CaMgAl2O5 (space group Cm) by r2SCAN -> median energy of optical transitions 11.60 eV
MnAsS4 (space group C2/m), spin-parallel state by OFR2 -> net magnetic moment μ 0.36 μB/atom